AlCl2 on W(110) was studied in rev-vdW-DF2 (remark: a pose with a barely broken bond is lower; some starts fell apart, so it may be short-lived), where its shortest Al–W bond length between adsorbate and surface equals 2.55 Å, its shortest Cl–W bond length between adsorbate and surface equals 2.62 Å and its length of the longest Al-Cl bond within the adsorbed species equals 2.29 Å.